Task: estimate the r2SCAN meta-GGA result for zinc gallium nitride (ZnGaN2) (P3m1).
Answer: formation energy from the elements -0.3 eV atom⁻¹

Task: estimate the r2SCAN meta-GGA result for Cd4MnFe4Al6S20 (I-42m).
Answer: formation energy from the elements -0.9 eV atom⁻¹